formula  symmetry  case  functional  remark  density of states within about 0.4 eV of the Fermi energy [states/eV per atom]
ordered Hf0.4Zr0.6N  #12  arsenic dopant on a nitrogen site (next to 3 Hf and 3 Zr), 1 out of 15  DFT (r2SCAN)  -  0.321
ordered PtSe1.25Te0.75  #156  arsenic dopant on a tellurium site (site 1 of 3), 1 out of 9  optB88-vdW  -  0.314
AlCu  #123  neutral aluminum vacancy, 32-atom supercell at +1.5% (001) epitaxial strain  WC  -  0.277
ordered AuAl0.5Ga1.5  #224  -  DFT (PBE)  doubtful  0.335
Pt3SSe5  #156  -  PBE+D3(BJ)  -  0.241
Ti2TaAl5  #123  niobium dopant on a tantalum site, 1 out of 4  DFT (PBEsol)  -  0.515
α-tantalum hemicarbide  #164  -  DFT (PBEsol)  -  0.278
MnFeNi  #156  -  DFT (r2SCAN)  -  1.341
Pd2GeSi  Pmn21  Ga substituting for Ge, 12.5% Ga  DFT (PBE)  -  0.282
TiTaAl6  #65  neutral aluminum vacancy (site 1 of 3), 32-atom host supercell  DFT (PBEsol)  -  0.432
TaWS3Se  P3m1  -  rev-vdW-DF2  doubtful  0.351
Hf2ZrS5Te  P3m1  neutral Te vacancy, 36-atom cell  DFT (LDA)  -  0.259
Ir4In5Ga3  P-43m  Sn substituting for Ga, 1 in 6  TPSS  -  0.460
PdPtGe  Cm  -  DFT (PBEsol)  -  0.210
In3GaAs2Sb2  Pm  -  DFT (LDA)  -  0.390
NbW2MoS8  P-6m2  neutral W vacancy, 36-atom cell  DFT (LDA)  -  0.248